DFT results

[DD-RSH-CAM] orthorhombic In₄Be₂SiGeN₈ (Amm2): calculated band gap = 2.45 eV
[HSE06] CaInN, (100) film, about 11 Å thick (on the ordered crystal's own axes), with Ag for the outermost In: calculated band gap = 0.00 eV
[PBEsol] cubic ZnAuGe (F-43m), (110) surface, 4.3 Å thick: calculated band gap = 0.00 eV
[HSEsol] monoclinic Pt₅Ge (C2/m), (110) surface, 13.4 Å thick: calculated band gap = 0.00 eV
[HSE12] LiCN (Pnma), (110) surface, 10.1 Å film: calculated band gap = 7.58 eV
[HSE06@PBE] BiSeCl (Pnma): calculated band gap = 2.39 eV
[PBEsol] orthorhombic AlCu₂Co₃Ni₆ (Immm): calculated band gap = 0.00 eV
[HISS] monoclinic SnTiS₄ (P2₁/c) (remark: doubtful): calculated band gap = 0.38 eV
[HSE06] trigonal Al₂NiPd₃Zr₂ (P3m1), (11-20) surface, 8.4 Å thick: calculated band gap = 0.00 eV
[HSE06] tetragonal Ga₃RhLa (I4mm), (100) surface, 8.6 Å thick: calculated band gap = 0.00 eV
[GAM] rhombohedral Zn₄BeS₅ (R3m), (11-20) surface, 5.6 Å thick: calculated band gap = 2.95 eV
[HSE06] Li2HgHF6 (C2/m), (100) surface, 11.2 Å film (remark: doubtful: the gap is so narrow that the bands may be crossed or inverted): calculated band gap = 0.06 eV